Computed values

- HfSiO₄ (space group I4₁/amd), point defect Vac(Si), total spin moment of 2 μB in the 0 charge state and 1 μB in the -1 charge state: hybrid DFT (HSE06) (remark: the same atoms are lower as another defect) E(0/−) - E_VBM 2.30 eV, E_CBM - E(0/−) 4.94 eV
- anatase TiO2 (space group I41/amd), Fe on Ti's site: r2SCAN with HSE06 band edges (remark: less sure for a partly filled d or f shell; a charge may not be stable; the host's gap is unsure; this method missed its lab check) E(+/0) - E_VBM 1.48 eV, E_CBM - E(+/0) 2.15 eV, E(0/−) - E_VBM 1.55 eV, E_CBM - E(0/−) 2.09 eV
- 2H-WS₂ (space group P6₃/mmc), point defect Sc(W): hybrid DFT (HSE06) (remark: less sure for a partly filled d or f shell; not checked against measurements) E(−/2−) - E_VBM 0.97 eV, E_CBM - E(−/2−) 0.62 eV
- 4H-SiC, point defect Cd(Si), at a hexagonal (h) Si lattice site, total spin moment 2 μB in the 0 charge state and 1 μB in the -1 charge state: hybrid DFT (HSE06) E(0/−) - E_VBM 0.93 eV, E_CBM - E(0/−) 2.21 eV
- monoclinic ZrO₂ (space group P2₁/c), point defect Cᵢ: DD-RSH-CAM (remark: a lower state may be missing; this method missed its lab check) E(4+/2+) - E_VBM 3.15 eV, E_CBM - E(4+/2+) 3.14 eV, E(2+/0) - E_VBM 4.43 eV, E_CBM - E(2+/0) 1.86 eV
- single Se adatom on a freestanding 1T-HfSe₂ monolayer: hybrid DFT (HSE06) (remark: the carrier is lower when delocalised; one charge is never the lowest in HSE06 (negative U); such values missed their lab check) E(0/−) - E_VBM 1.83 eV, E_CBM - E(0/−) -0.47 eV, vacuum-aligned ε(0/-1) -4.31 eV, E(−/2−) - E_VBM 1.03 eV, E_CBM - E(−/2−) 0.33 eV, vacuum-aligned ε(-1/-2) -5.10 eV
- Ge, (N(Ge)–Oᵢ) defect complex, lowest-energy structure taken separately for each charge: DFT (r2SCAN) (remark: one charge would lose its carrier to a band) E(+/0) - E_VBM -0.03 eV, pressure coefficient of the energy separation from the VBM up to the (+1/0) level 37 meV/GPa, pressure coefficient of E_C − ε(+1/0) 9 meV/GPa
- substitutional defect Al_W in an unsupported 2H-WSe₂ sheet one monolayer thick: hybrid DFT (HSE06) (remark: such values missed their lab check) E(+/0) - E_VBM -0.01 eV, E_CBM - E(+/0) 2.08 eV, vacuum-aligned ε(+1/0) -5.48 eV, E(0/−) - E_VBM 1.11 eV, E_CBM - E(0/−) 0.97 eV, vacuum-aligned ε(0/-1) -4.37 eV
- substitutional N at the O site in a-InGaZnO with In:Ga:Zn = 4:1:1, O site, first coordination shell in the undefected structure: 3 In at 2.04, 2.09, 2.12 Å: hybrid DFT (HSE06) (remark: a learned potential made the glass; not checked against measurements, and a related check on crystals missed; one site in one model) E(+/−) - E_VBM 1.94 eV
- zinc-blende BP, point defect H(P): r2SCAN with HSE06 band edges (remark: a charge may not be stable) E(2+/+) - E_VBM 0.02 eV, E_CBM - E(2+/+) 1.94 eV
- m-HfO₂, point defect Ta(Hf), lowest-energy structure taken separately for each charge: hybrid DFT (HSE06) (remark: not checked against measurements) E(+/0) - E_VBM 4.56 eV, pressure coefficient of the energy separation from the VBM up to the (+1/0) level 14 meV/GPa, pressure coefficient of E_C − ε(+1/0) -13 meV/GPa
- beta-Ga₂O₃ (space group C2/m), point defect Coᵢ: hybrid DFT (HSE06) (remark: a lower state may be missing; less sure for a partly filled d or f shell; a charge may not be stable; the carriers may be the host's own; the host's gap may be too narrow; this method missed its lab check) E(4+/3+) - E_VBM 0.22 eV, E_CBM - E(4+/3+) 4.01 eV
- N_O in amorphous In-Ga oxide (In:Ga = 2:1), original O-site coordination: 1 Ga + 3 In at 1.90, 2.14, 2.20 and 2.43 Å, respectively: hybrid DFT (HSE06) (remark: a learned potential made the glass; not checked against measurements, and a related check on crystals missed; one site in one model) E(+/−) - E_VBM 1.86 eV
- CuAu-I AlGaAs₂, point defect Se(As), ordered alloy: DD-RSH-CAM (remark: a charge may not be stable; this method missed its lab check) E(+/−) - E_VBM 2.00 eV, E_CBM - E(+/−) 0.03 eV
- α-Al₂O₃, (Cl(O)–Oᵢ) defect complex, lowest-energy structure taken separately for each charge: DFT (r2SCAN) (remark: not checked against measurements) E(+/−) - E_VBM 2.96 eV, pressure coefficient of the energy separation from the VBM up to the (+1/-1) level 0 meV/GPa, pressure coefficient of E_C − ε(+1/-1) 49 meV/GPa
- cristobalite-like GeSe₂ (space group I4̄2d), point defect Cᵢ: G0W0@r2SCAN + r2SCAN+rVV10 relaxation energies (remark: a lower state may be missing; not converged with the cell's size; not checked against measurements) E(0/−) - E_VBM 2.11 eV